DFT results

According to r2SCAN+rVV10, P4/nmm LaOBr(001) on Pm-3m RuAl(100) (remark: an idealized interface; this method failed its lab check) has a relaxed-ion inverse interface capacitance of -1.2 m²/F and an additional equivalent oxide thickness (EOT) including ionic relaxation of -0.4 Å.

According to r2SCAN+rVV10, a cubic HfO$_2$ (110) (distorted by relaxation)/Cu (110) junction (remark: it rests on a soft mode; an idealized interface; this method failed its lab check) has a relaxed-ion inverse interface capacitance of 1.8 m²/F and an additional equivalent oxide thickness (EOT) including ionic relaxation of 0.6 Å.

At the r2SCAN+rVV10 level, Pnma SrHfO3(001) on Pm-3m FeCo(110) (remark: an idealized interface; this method failed its lab check) shows a relaxed-ion inverse interface capacitance of -0.4 m²/F and an additional equivalent oxide thickness (EOT) including ionic relaxation of -0.1 Å.

According to r2SCAN+rVV10, an YOF (0001)/CoSi$_2$ (111) junction (remark: an idealized interface; this method failed its lab check) has a relaxed-ion inverse interface capacitance of -7.1 m²/F and an additional equivalent oxide thickness (EOT) including ionic relaxation of -2.5 Å.